Calculated properties

With r²SCAN, we obtain for LaCoCuGe2 (I-4m2) a NN Co–Ge separation of 2.44 angstrom, a NN Cu–Ge separation of 2.44 angstrom and a NN La–Ge separation of 3.24 angstrom.

With r²SCAN, we obtain for Pd3Cu3Zn2 (#47) a NN Cu–Cu separation of 2.56 angstrom, a NN Pd–Zn separation of 2.59 angstrom and a NN Pd–Cu separation of 2.60 angstrom.

With r2SCAN+rVV10, we obtain for Bi2AuSe2 (#11) a NN Bi–Au separation of 2.78 angstrom and a NN Bi–Se separation of 2.83 angstrom.

With r²SCAN, we obtain for Sr6CdZr(BO3)6 (#148) a NN B–O separation of 1.36 angstrom, a NN Zr–O separation of 2.07 angstrom, a NN Cd–O separation of 2.34 angstrom and a NN Sr–O separation of 2.48 angstrom.

Calculations on Ba3Ca13 (#38) with r²SCAN yield a NN Ca–Ca separation of 3.87 angstrom and a NN Ba–Ca separation of 3.99 angstrom.

With r2SCAN+rVV10, we obtain for copper(II) tetrachlorogallate (#14) a NN Ga–Cl separation of 2.12 angstrom and a NN Cu–Cl separation of 2.31 angstrom.

With r²SCAN, we obtain for AuAlS2 (#194) a NN Au–S separation of 2.30 angstrom and a NN Al–S separation of 2.41 angstrom.

Calculations on NpB12H12 (P1) with r²SCAN yield a NN B–H separation of 1.18 angstrom and a NN Np–H separation of 2.40 angstrom.

Calculations on Cr3SeI7 (#156) with r2SCAN+U+rVV10 yield a NN Cr–Se separation of 2.52 angstrom and a NN Cr–I separation of 2.73 angstrom.

With r2SCAN+rVV10, we obtain for Fr2PtSb2 (#63) a NN Pt–Sb separation of 2.66 angstrom, a NN Fr–Pt separation of 3.48 angstrom and a NN Fr–Sb separation of 3.88 angstrom.

With r2SCAN+U, we obtain for Li6NpO6 (R-3m) a NN Li–O separation of 1.94 angstrom and a NN Np–O separation of 2.08 angstrom.

Calculations on RbUOS2 (#11) with r2SCAN+rVV10 yield a NN U–O separation of 1.84 angstrom, a NN U–S separation of 2.67 angstrom and a NN Rb–O separation of 2.80 angstrom.

With r²SCAN, we obtain for Hf4NS5 (#12) a NN Hf–N separation of 2.26 angstrom and a NN Hf–S separation of 2.49 angstrom.

Calculations on Mg2Ni3Ge2 (#160) with r²SCAN yield a NN Ni–Ge separation of 2.39 angstrom and a NN Mg–Ni separation of 2.42 angstrom.

With r²SCAN, we obtain for Ag2Sb2S5 (#2) a NN S–S separation of 2.10 angstrom, a NN Sb–S separation of 2.47 angstrom and a NN Ag–S separation of 2.52 angstrom.

Calculations on VRhPdCu (#99) with r²SCAN yield a NN V–Rh separation of 2.53 angstrom and a NN Pd–Cu separation of 2.59 angstrom.

Calculations on CaRuIr2Ga4 (#166) with r²SCAN yield a NN Ir–Ga separation of 2.51 angstrom, a NN Ru–Ga separation of 2.54 angstrom and a NN Ca–Ga separation of 3.06 angstrom.

Calculations on NaCuRhF6 (#102) with r2SCAN+U yield a NN Cu–F separation of 1.95 angstrom, a NN Rh–F separation of 1.96 angstrom and a NN Na–F separation of 2.15 angstrom.

Calculations on In2HfO5 (#62) with r²SCAN yield a NN Hf–O separation of 1.94 angstrom and a NN In–O separation of 2.14 angstrom.

Calculations on SrCu5Zn7 (#44) with r²SCAN yield a NN Cu–Cu separation of 2.44 angstrom, a NN Cu–Zn separation of 2.51 angstrom, a NN Zn–Zn separation of 2.60 angstrom and a NN Sr–Zn separation of 3.06 angstrom.

Calculations on Ca2Cu3 (#64) with r²SCAN yield a NN Cu–Cu separation of 2.50 angstrom and a NN Ca–Cu separation of 3.01 angstrom.

With r2SCAN+rVV10, we obtain for C8H7ClN2 (#15) a NN C–H separation of 1.08 angstrom, a NN C–N separation of 1.16 angstrom, a NN C–C separation of 1.38 angstrom and a NN C–Cl separation of 1.74 angstrom.

Calculations on C28H20N4O10 (#2) with r2SCAN+rVV10 yield a NN H–N separation of 1.01 angstrom, a NN C–H separation of 1.08 angstrom, a NN C–O separation of 1.20 angstrom, a NN O–N separation of 1.24 angstrom, a NN C–N separation of 1.34 angstrom and a NN C–C separation of 1.37 angstrom.

With r²SCAN, we obtain for Sc2AuGa (#225) a NN Sc–Au separation of 2.92 angstrom and a NN Sc–Ga separation of 2.92 angstrom.